Compound	Space group	Case	Theory	Remark	Result
(10-10) surface of AlN with one OH group bonded to each outermost aluminum and one hydrogen atom to each outermost nitrogen	-	band of the C-H stretch of CH3 bonded to N (mixed with the antisymmetric C-H stretch of CH3 bonded to N; the 2nd highest in wavenumber of 3 such; one mode per cell) at the reacting site after the step O-H* + Hf(NMe2)4 → O-Hf(NMe2)3* + HNMe2, 0.9 nm² cell	PBEsol	not checked against measurements; the product may have lower forms	infrared intensity (per cell, field normal to the surface) 63 km/mol
In2O3 (amorphous)	-	In atom (bonded to 6 O; 2.88 Å from the defect) at interstitial H (charge -1; as a hydroxyl; nearest metals In at 2.6 Å, In at 2.7 Å, In at 2.7 Å, In at 2.8 Å and In at 2.9 Å)	r²SCAN	not checked against measurements; a learned potential made the glass; it may ionize in a larger cell; metals trap two of the electrons, and in HSE06 such forms are almost never as stable as charge +1; includes a lasting rearrangement of the glass; without the cell's charged background, about 0.2 eV higher per unit of positive charge; with the core hole its sign may differ	initial-state In 1s binding-energy shift (relative to its element's mean in the defect-free film) -0.28 eV; initial-state In 1s binding-energy shift (relative to the same atom without the defect) -0.21 eV
O2 adsorbed on α-Al2O3(1-102) fluorinated to 8.2 terminal (μ1) F and 8.2 bridging F per nm²	-	coverage 0.82 per nm², intact	r2SCAN+rVV10	the surface is metastable, as it has a lower form	deformation energy of the surface 0.00 eV; deformation energy of the adsorbate 0.00 eV; interaction energy of the deformed adsorbate and surface -0.14 eV; nonlocal dispersion term of the adsorption energy -0.09 eV; zero-point energy change on adsorption 0.02 eV; highest harmonic wavenumber of the adsorbate 1630 cm-1
MFM capacitor at 0 V (ferroelectric: Pca21 Hf0.5Zr0.5O2 (001), both electrodes: Si-terminated CoSi2 (001))	-	8 cation planes thick, ordered alloy, fluorite-type CoSi2 strained to fit the film, abrupt single-domain model, polarization counted from cubic fluorite, with 1/2 O added for each outermost cation at its top interface, polarized away from the top interface	r2SCAN+rVV10	not checked against measurements; the electrode is strained by up to 5.1%; includes any change in the interface's reconstruction	energy change from the stoichiometric interface (relative to O2 at 0 K, uncorrected) -4.08 eV per O added
Pb2ZrTiO6 (lead zirconium titanium oxide)	#160	interstitial palladium atom	r2SCAN with HSE06 band edges	a lower state may be missing; a charge may not be stable; such peaks were too low in GaN	emission peak if radiative (hole capture at charge +1) 0.99 eV
Si–O bond cleavage in SiF3-OSi(OH)3 (a cluster model of SiO2) by HF in aqueous solution	-	no further explicit waters, etchant at 1 mol/L, associative path	DLPNO-CCSD(T)/CBS//B3LYP-D4 plus ωB97M-V/SMD solvation	this method missed its lab check; no saddle was found, so a constrained structure stands in for it	Gibbs energy of the second transition state relative to the separated reactants (Si-O breaks, 25 °C) 17.9 kJ/mol
amorphous InGaZnO4 (cooled at 270 K/ps)	-	O atom (neighbours In at 2.18 Å (which has 5 O), In at 2.22 Å (5 O), In at 2.26 Å (6 O), In at 2.27 Å (5 O)), defect-free, quenched sample 8, 1 eV broadening, energy scale calibrated to ZnO's measured peak	LAK with a full core hole on r2SCAN geometries	not checked against measurements; a learned potential made the glass	peak cross-section of the O K-edge absorption (1st of 3 peaks) 0.99 Mb; peak cross-section of the O K-edge absorption (2nd of 3 peaks) 0.84 Mb; peak cross-section of the O K-edge absorption (3rd of 3 peaks) 0.45 Mb
Ni2Si (nickel silicide)	#62	interstitial tungsten atom	optB86b-vdW on r2SCAN geometries	not checked against measurements; it pushes an atom of Ni off its site	solution energy (against bulk W) 4.11 eV
inward transport of fluorine atoms at the (110)-oriented niobium surface	-	1.6 F atoms/nm², from its most stable site up to 2.15 Å deep to that 2.15 to 4.3 Å deep	r2SCAN+rVV10 + harmonic transition-state theory on rescaled rev-vdW-DF2 geometries and vibrations	not checked against measurements; a lower minimum on the outer side makes the barrier from there higher; almost no barrier, so only a formal rate	log10 of the rate constant in s⁻¹ (200 °C) 12.6; log10 of the rate constant in s⁻¹ (300 °C) 12.6; log10 of the rate constant in s⁻¹ (400 °C) 12.6
the aqueous equilibrium [Pb(CH2N5)(H2O)4]⁺ ⇌ [Pb(CH2N5)(OH)(H2O)3] + H⁺	-	ligand, in any protonation state: 5-aminotetrazolate	ωB97M-V/SMD//B3LYP-D4 with no outer waters and a literature proton hydration energy	this method missed its lab check; the method's mean absolute error on like measurements is 4.1 log units	pKa at 25 °C 7.8; standard Gibbs energy of reaction at 25 °C 44.7 kJ/mol
atomic Cl on mixed-terminated (Al/Co) CoAl(110) pre-dosed with 7.7 Cl per nm²	-	0.91 nm² cell	rev-vdW-DF2	-	net Bader charge on the adsorbate -0.70 e; work function change on adsorption 0.06 eV; highest harmonic wavenumber of the adsorbate 230 cm-1
bare buckled-dimer Si(100)-p(2×2) + H (13.5 nm⁻²)	-	recoil ejection of H from the surface, kick along the outward normal to the H atom, which has 1 H-Si bond to the surface and is outermost, 1.18 nm² cell at 0 K	RPBE on r2SCAN geometries	the same calculation in r2SCAN missed its lab check on differences between elements' cohesive energies	frozen-atom removal energy (to take neutral H far away with every atom frozen) 3.69 eV